Computed values

According to mBJ, half-Heusler ThPtSn has a calculated band gap in mBJ of 0.63 eV.